Simulation summary

compound, space group, functional, remark, formation enthalpy [eV/atom]
RbCsHg2As2, P-3m1, HSE06, -, -0.42
CoNiCuSn2, P3m1, RPA@r2SCAN, -, -0.09
MgSc2Ni, P4/mmm, MACE-MPA-0 (machine-learned potential), -, -0.28
InSbS3, Pmn21, rVV10, -, -0.46
CdZn3S3Se, R3m, AM05, -, -0.67
CaTaNO2, I4/mcm, BLYP, doubtful: it includes the strain energy of another functional's geometry, -2.48
Hg6Se2Te3S, C2, SevenNet-l3i5 (machine-learned potential), doubtful: it relaxed to a cell whose proportions differ from the given one's by over 8%, -0.12
Sr4SnTe5, I4/mmm, HSE06, -, -1.60
CoPdSi, F-43m, SCAN, -, -0.39
Pd2GaSi, P4/mmm, PBEsol, -, -0.50
Cd3SeTe2, P3m1, PBEsol, -, -0.43
MgScCu3Ag, R3m, PET-OMAD-S (machine-learned potential), -, -0.19